DFT results

We ran HSE06 on Pd8Cu2S (space group Immm) and found that its computed energy gap is 0.0 eV. When ZrPtAgIn (space group F-43m) is calculated with r2SCAN, the Zr 4d orbital occupancy per atom is 3.1, the mean energy of the filled zirconium 4d states measured from the Fermi level is -2.54 eV, the Pt 5d orbital occupancy per atom is 9.0, the mean energy of the filled platinum 5d states measured from the Fermi level is -3.52 eV, the Ag 4d orbital occupancy per atom is 9.7 and the mean energy of the filled silver 4d states measured from the Fermi level is -5.54 eV. When Ca2Ce3PuN6 (space group C2/m) is calculated with HSE06, the computed bandgap Eg for a single spin orientation is 2.07 eV. We ran r²SCAN+U on Fe11Ti5O24 (space group P1) and found that its Fe 3d orbital occupancy per atom is 5.9, its occupied Fe 3d band center relative to the valence band maximum is -5.40 eV, its Ti 3d orbital occupancy per atom is 1.9, its occupied Ti 3d band center relative to the valence band maximum is -4.87 eV, its O 2p orbital occupancy per atom is 5.1 and its occupied O 2p band center relative to the valence band maximum is -4.31 eV. We ran r²SCAN+U on cesium hexabromouranate(V) (space group R-3m) and found that its computed minimum direct energy gap is 1.76 eV and its computed band gap including spin-orbit coupling is 1.58 eV. We ran r2SCAN on Sc2Mn17 (space group P1) and found that its net spin moment is 0.0 μ_B/atom. When Fe5Si (space group P4/mmm) is calculated with r2SCAN, the V/N is 12 A^3/atom. When Cs2RbNpCl6 (space group P2_1/c) is calculated with r²SCAN+U, the average Cs Bader charge is 0.89 e, the average Rb Bader charge is 0.87 e, the average Np Bader charge is 2.11 e and the average Cl Bader charge is -0.79 e. We ran r²SCAN+U on ZnCo4O8 (space group C2/m) and found that its electron effective mass me* along the b direction is 3.8 mₑ, its me* (16° from a*) is 8.0 mₑ and its conduction-band effective mass at 16° from the c axis is 14 mₑ. We ran r2SCAN on Ca2MgIr3Ga4 (space group P-4m2) and found that its interband part of Im ε(ω) at a photon energy of 0.5 eV is 101, its interband part of Im ε(ω) at a photon energy of 0.75 eV is 65, its interband part of Im ε(ω) at a photon energy of 1 eV is 44, its interband part of Im ε(ω) at a photon energy of 1.25 eV is 31, its interband part of Im ε(ω) at a photon energy of 1.5 eV is 24 and its interband part of Im ε(ω) at a photon energy of 2 eV is 16. We ran r2SCAN on Sr2RhIrO6 (space group C2/m) and found that its V/N is 12 A^3/atom. We ran r2SCAN on NiAuGe2 (space group P-3m1) and found that its V/N is 16 A^3/atom. We ran r2SCAN on Na2(SH)I (space group P2_1/m) and found that its me* (DOS) is 0.32 mₑ, its effective density of states in the conduction band at room temperature is 4.5e+18 cm^-3, its energy separation to the next conduction band is 0.60 eV, its effective mass (holes) is 1.5 mₑ, its hole density-of-states effective mass is 3.5 mₑ and its effective density of states in the valence band at room temperature is 1.6e+20 cm^-3. When K2NpI4Cl2 (space group C2/m) is calculated with r²SCAN+U, the magnitude of ms(Np) with SOC is 2.80 μ_B. We ran r2SCAN on CoPt3 (space group Pmmm) and found that its reflectivity for light of wavelength 450 nm is 67 %, its reflectivity for light of wavelength 550 nm is 70 %, its reflectivity for light of wavelength 633 nm is 71 % and its reflectivity for light of wavelength 650 nm is 71 %. When ScIr2Sn2 (space group Pmmn) is calculated with r2SCAN, the ρ × λ (worst axis) is 47.4 ×10⁻¹⁶ Ω m². When Hf3Ru3GeSi2 (space group P-62m) is calculated with r2SCAN, the Ru quadrupolar coupling constant CQ (absolute value) is 42.5 MHz, the Ru NQR frequency ν_NQR (highest line) is 12.7 MHz, the main component Vzz of the EFG tensor at Ge is -5.33 ×10²¹ V/m², the asymmetry parameter η of the Ge EFG tensor is 0.00, the Ge quadrupolar coupling constant CQ (absolute value) is 25.2 MHz and the Ge NQR frequency ν_NQR (highest line) is 4.21 MHz. When Ca2Ni3Cu (space group R-3m) is calculated with r2SCAN, the plasma frequency is 3.61 eV, the vF,rms is 3.28 ×10⁵ m/s, the interconnect figure of merit ρλ is 13.3 ×10⁻¹⁶ Ω m², the smallest principal plasma frequency is 3.50 eV, the largest principal plasma frequency is 3.82 eV and the product of bulk resistivity and mean free path (ρ0λ) along the optimal axis is 12.4 ×10⁻¹⁶ Ω m². We ran r2SCAN on HfPo (space group P6_3/mmc) and found that its unscreened intraband plasma energy is 2.95 eV, its lowest bare plasma energy over all polarisations is 2.86 eV, its energy of the lowest-lying plasmon is 18.27 eV, its solar absorptance of an opaque sample is 44 %, its light transmittance τv of a 10 nm layer is 21 % and its energy width ΔE of the hyperbolic window is 0.00 eV. We ran r²SCAN+rVV10 on C20H13ClO2S (space group P-1) and found that its Cl quadrupolar coupling constant CQ (absolute value) is 69.0 MHz and its Cl NQR frequency ν_NQR (highest line) is 34.5 MHz. When Sc2IrAl3 (space group P6_3/mmc) is calculated with r2SCAN, the single-crystal elastic constant C11 is 231 GPa, the single-crystal elastic constant C12 is 64.0 GPa, the single-crystal elastic constant C13 is 77.4 GPa, the single-crystal elastic constant C33 is 276 GPa and the single-crystal elastic constant C44 is 110 GPa. We ran HSE06 on Li2AgBiCl6 (space group R3) and found that its computed minimum direct energy gap is 4.59 eV, its computed band gap including spin-orbit coupling is 3.40 eV and its computed smallest same-k valence-to-conduction gap with SOC is 3.51 eV. We ran r2SCAN on Ni2Pt (space group I41/amd) and found that its density of states at the Fermi level with spin-orbit coupling is 1.22 per eV per atom and its cohesive energy per atom with spin-orbit coupling (SOC) is 4.85 eV/atom. When CaZnOSe (space group Cmc2_1) is calculated with r2SCAN, the E above hull is 36 meV per atom, the energy of cohesion is 4.23 eV/atom and the density is 4.38 g/cm3.